DFT results

## K3NaCu4Mo4N8 in I-4m2, external pressure of 3 GPa
RPBE results
D(E) averaged from about 0.4 eV below to about 0.4 eV above EF: 0.557 states/eV per atom